amorphous HfO2 with 6.7 F per nm², As atom (bonded to 3 H, and to Hf of the surface) of intact adsorbed AsH3, coverage 0.84 per nm² by r²SCAN+rVV10 (remark: one small patch, and a learned potential made the glass; the surface is metastable, as it has a lower form; a bond of the surface opens) => bond length As-H 1.50 Å, bond length As-Hf (to the surface) 2.92 Å, height above the adsorbate-free surface's top heavy atom 0.1 Å